DFT results

orthorhombic La2PdAu in Amm2
functional: DFT-r2SCAN
ρλ along the worst axis: 14.1 ×10⁻¹⁶ Ω m²